Simulation summary

At the DFT-LDA level, the (11-20) facet of Tl2MnSnCl6 (R-3) (11.1 Å thick layer) (remark: not the ground state) shows an ionization energy of 5.57 eV.

According to r2SCAN meta-GGA, the (010) surface of TlHfS2Cl (P21/m) (12.8 Å film) has an ionization energy of 5.88 eV.

According to r2SCAN meta-GGA, a 2D form of NbS2H (R3m) (4L) (remark: doubtful) has an ionization energy of 6.39 eV.

At the HISS level, the (0 1 0) facet of BiGaO3 (Pmc21) (17.6 Å thick layer) shows an ionization energy of 6.34 eV.